Simulation summary

Q: What does rev-vdW-DF2 give for an ordered monolayer of the alkyne C10H18 (R-C≡CH → RCC* + ½ H2, R = octyl) on bare Ni(111) (4.81 molecules per nm², 1 per cell) (remark: not checked against measurements)?
A: The ΔE_rxn per molecule (vs uncoated surface + gas, negative if favourable) is -2.47 eV, the SAM formation energy per area vs the unfunctionalized surface and gas-phase precursor (favorable when negative) is -11.9 eV/nm² and the Φ_bare is 5.36 eV.

Task: estimate the r2SCAN with semicore states result for an In atom (bonded to 5 O at 2.04 to 2.36 Å) in non-crystalline In-Ga oxide of metal composition In:Ga = 1:1 (quenched, defect-free, sample ID 6) (remark: such values missed their lab check, which had only other elements; a learned potential made the glass; the sign means little, as η is near 1).
Answer: C_Q(¹¹⁵In) 275 MHz

Task: estimate the DFT-r2SCAN result for an O atom (neighbours Ga at 1.82 Å (which has 4 O), Zn at 1.93 Å (4 O), Zn at 2.10 Å (5 O); 2.74 Å from the defect) at interstitial H (charge -1; as H on metal; nearest metals Zn at 1.6 Å, Zn at 1.7 Å, Zn at 2.9 Å, Zn at 3.1 Å and Ga at 3.2 Å) in non-crystalline Ga-Zn oxide of metal composition Ga:Zn = 1:2 (remark: not checked against measurements; a learned potential made the glass; usually not the lowest form at this charge; without the cell's charged background, about 0.2 eV higher per unit of positive charge; with the core hole its sign may differ).
Answer: O 1s binding energy shift in the initial-state approximation, relative to the O mean in the pristine film -0.78 eV and O 1s binding energy shift in the initial-state approximation, relative to the same atom without the defect -0.81 eV

Task: estimate the PBEsol ΔSCF on r2SCAN+rVV10 geometries result for a surface W atom (bonded to H and 10 W; level with the adsorbate-free surface's top heavy atom; one of 3 alike) beside reacted H2Se (split into Se (on W) and 2 × H (on W)) on clean W(110) surface (adsorption density 0.88 nm⁻²) (remark: its lab check passed, but had no case like this; other products may be lower).
Answer: binding energy of the W 4f7/2 photoemission line (zero at the Fermi level, calibrated using one measured line) 31.21 eV and tungsten 4f7/2 core-electron binding energy shift (ΔCEBE) from the same level in the substrate -0.18 eV

Q: What does DFT-r2SCAN give for Mg-site Rh in MgO (magnesium oxide) (charge state +1)?
A: The ⟨q_Bader⟩ over 6 O atoms at 2.1 Å from the defect centre is -1.47 e, the ⟨q_Bader⟩ over 9 Mg atoms at 3.0 Å from the defect centre is 1.67 e and the ⟨q_Bader⟩ over 2 Mg atoms at 4.2 Å from the defect centre is 1.67 e.

Q: What does DFT-r2SCAN give for a complex of O-site N and Y-site Ge in cubic yttrium oxide (charge -2, C1 symmetry, local vibrational mode: the only one, mainly a stretch of Ge-N)?
A: The proportion of the vibrational mode's kinetic energy localised on the nitrogen of the defect is 0.80, the mode KE fraction on one Ge (1.85 Å from defect N) is 0.07 and the angle of the mode eigenvector to a ⟨110⟩ axis at the defect's nitrogen atom is 9 °.

Task: estimate the r2SCAN+rVV10 result for a zero-bias junction of w-Ga0.67Sc0.33N(0001) with V-terminated VN(111) on both sides (8 cation planes thick, ordered alloy with zigzag chains of the rarer cation, rock-salt VN strained to fit the film, single domain, at the interface that the polarization points toward) (remark: not checked against measurements; an interface reacted; the film reconstructed here).
Answer: areal density of contacts between nitrogen in the film and vanadium in the electrode 31.7 per nm², minimum distance between N in the film and V in the electrode 1.99 Å, avg. contact length, film N to electrode V 2.03 Å, areal density of contacts between gallium in the film and vanadium in the electrode 14.1 per nm², minimum distance between Ga in the film and V in the electrode 2.56 Å and avg. contact length, film Ga to electrode V 2.84 Å

Task: estimate the PBE0-D3(BJ)/SMD//B3LYP-D4 result for the aqueous cleavage of the Si-Si bond of SiF3-SiH(SiH3)2 (a cluster model of silicon) by HF (3 further explicit waters, etchant at 1 mol/L, associative path) (remark: this method missed its lab check; no saddle was found, so a constrained structure stands in for it).
Answer: Gibbs free energy of the third transition state (Si–O bond formation with 2 H transfers) relative to the separated reactants at 25 °C 87.5 kJ mol⁻¹